Computed values

When the Hf-Zr-Al compound HfZrAl4 in F-43m is calculated with DFT (PBEsol), the N(E) within ~0.4 eV of E_F is 0.376 states/eV per atom.
We ran DFT (r2SCAN) on the (11-20) face of InVSe2 (indium vanadium selenide) in P-6m2 (film 9.8 angstroms in thickness) and found that its WF is 4.66 eV.
When Au substituting for Pt in CoPtNiAl3 in P4/mmm (1 in 8) is calculated with DFT (PBEsol), the substitution energy E_sub is 1.32 eV.
When europium vanadate (001) in I41/a (film 8.5 angstroms in thickness) is calculated with DFT (PBEsol), the highest spin moment of any atom is 6.093 μ_B.
We ran MS0 on the (10-10) face of Ta-Mo compound TaMo5 in P-3m1 (film 15.5 angstroms in thickness) (remark: doubtful) and found that its N(E) within ~0.2 eV of E_F is 0.656 states/eV per atom.
We ran PET-OMat-S (machine-learned potential) on the Zr-Co-Al-Ga compound Zr4Co4AlGa in C2/m and found that its formation energy per atom is -0.49 eV per atom.
When bismuth on the manganese site in FrMnCl3 (francium manganese chloride) in P63/mmc (1-in-6 replacement) is calculated with BEEF-vdW, the total spin moment m_s of the cell is 24 μ_B and the highest spin moment of any atom is 4.469 μ_B.
We ran DFT (PBEsol) on Rb3ScBr6 in R-3 and found that its theoretical maximum gap around the Fermi energy is 3.456 eV and its theoretical E_LUMO − E_HOMO is 3.456 eV.
When neutral antisite copper on the hafnium sublattice in Al3CuCoRhHf3 in P-6 (relative to the pure elements, supercell of 27 atoms) is calculated with PET-MAD-S 1.6 (machine-learned potential), the E_form is 2.14 eV.
When the (10-10) surface of NaGeSb in P63mc (3.5 Å film) is calculated with DFT (r2SCAN), the conduction band minimum below the vacuum level is 4.10 eV.
When MnSe in P63mc is calculated with DFT (PBEsol) (remark: not the ground state), the net magnetization is 2.48 μB/atom.
When the Nb-V-Ga compound NbV2Ga2 in P4/mbm is calculated with DFT (r2SCAN), the N(E) within ~0.4 eV of E_F is 0.541 states/eV per atom.
When arsenic on the sulfur site in CdMgSTe in I212121 (1-in-8 replacement) is calculated with SevenNet-0+D3(BJ) (machine-learned potential), the substitution energy E_sub is 2.12 eV.
We ran r2SCAN-L on neutral antisite sulfur on the carbon sublattice (next to 3 Hf and 3 Zr) in ZrHf3C2S2 in P3m1 (relative to the pure elements, supercell of 32 atoms) (remark: doubtful: it includes the strain energy of another functional's geometry) and found that its E_form is 0.90 eV.
We ran DFT (r2SCAN) on neutral antisite rhodium on the iron sublattice in Fe-Rh-Pd compound Fe2RhPd in P4/mmm (relative to the pure elements, supercell of 32 atoms) and found that its E_form is 0.40 eV.
When a freestanding sheet of TiSnSe4 (titanium tin selenide) in C2/m (thickness of 2 layers) is calculated with rVV10, the WF is 5.90 eV.
We ran DFT (r2SCAN) on germanium on the silicon site in Ba2PtSi (barium platinum silicide) in Amm2 (1-in-8 replacement) and found that its lattice constant a is 4.537 Å, its b-axis length is 5.119 Å, its lattice parameter c is 10.84 Å, its mean dopant-site bond length (CN = 2) is 2.534 Å and its change in cell volume per atom is 0.262 %.
When the (100) face of HfTiV2O8 (hafnium titanium vanadium oxide) in Cmmm (film 9.7 angstroms in thickness) is calculated with BEEF-vdW (remark: doubtful: it includes the strain energy of another functional's geometry), the specific surface energy is 0.70 J/m².
When Ca4ZrPd5 in P4/mmm is calculated with DFT (PBEsol) (remark: doubtful), the N(E) within ~0.2 eV of E_F is 0.399 states/eV per atom.
When a neutral Zr-on-Pd antisite (site 2 of 5) in ZrPd14In in P4/mmm (32-atom cell) is calculated with MS-PBEl, the N(E) within ~0.4 eV of E_F is 0.908 states/eV per atom.
We ran DFT (r2SCAN) on Zn6Se5Te in P31m and found that its electron effective mass is 0.13 m0.
When iodine on the tellurium site in Pt2Te (platinum telluride) in P63/mmc (1-in-8 replacement) is calculated with r2SCAN+SOC, the N(E) within ~0.4 eV of E_F is 0.473 states/eV per atom.
We ran hybrid DFT (HSE06) on ScBi3O6 (scandium bismuth oxide) in P21/c and found that its theoretical band gap is 3.37 eV.
We ran hybrid DFT (HSE06) on LiZnCdGaSe4 in I-4 and found that its formation energy per atom is -0.93 eV per atom.